Computed values

Crystal, Space group, Functional, Wavelength (dip in reflectance) [nm], Reflectance (dip in reflectance) [%]
tetragonal Fe2MnV3, P4/mmm, r2SCAN meta-GGA, 600, 47